{"compound": "Hf3GeO8", "space_group": "I-42m", "method": "r²SCAN", "isochoric specific heat capacity (298 K) [J g⁻¹ K⁻¹]": 0.299}
{"compound": "Ag2TeO5", "space_group": "Cc, No. 9", "method": "r²SCAN", "isochoric specific heat capacity (298 K) [J g⁻¹ K⁻¹]": 0.369}
{"compound": "Al4Ba3O9", "space_group": "P-1, No. 2", "method": "r²SCAN", "isochoric specific heat capacity (298 K) [J g⁻¹ K⁻¹]": 0.438}
{"compound": "K2CrCl5·H2O", "space_group": "Pnma, No. 62", "method": "r²SCAN+U", "isochoric specific heat capacity (298 K) [J g⁻¹ K⁻¹]": 0.683}